[r²SCAN] ordered W₀.₅Mo₀.₅N [Amm2]: electronic density of states near the Fermi level (within about 0.4 eV) = 0.489 states/eV per atom, relative energy taking the P-6m2 atomic ordering with 25% unlike-species pairs as zero = 3.151 meV atom⁻¹
[GGA-PBEsol] AlB₃N₄ [Pm], strained +3.6% in shear between [100] and [010]: m_e* = 0.62 m_0
[LDA] Pb₂OTe [P-4m2]: lowest Γ-point phonon frequency excluding acoustic modes (imaginary reported as negative) = -196.5 cm-1
[GGA-PBEsol] SrAl₂HfO₆ [R32], at 4.5 gigapascals: volume strain ε_V = -2.282 %
[GGA-PBE] LiScAs2O7 [C2], +2.4% uniaxial strain along [100], other dimensions held: directional harmonic mean hole mass ⟨1/m_h*⟩⁻¹ = 3.362 m_0
[GGA-PBE] B₂NAs [R3m], using the B₂NP cell parameters: electronic density of states near the Fermi level (within about 0.2 eV) = 0.078 states/eV per atom
[PBEsol+D3(BJ)] zinc-blende GaP [F-43m], -3% biaxial strain in the (001) plane, other dimensions held: lowest Γ-point phonon frequency excluding acoustic modes (imaginary reported as negative) = 404.2 cm-1
[GGA-PBE] PtNiGe₂ [Pmn2₁], under uniaxial strain of +3% in the [001] direction, other dimensions fixed: DOS at the Fermi level = 0.379 states/eV per atom, energy relative to the unstrained structure = 6.808 meV atom⁻¹, stress along the uniaxial loading direction (positive for tension) = 4.711 GPa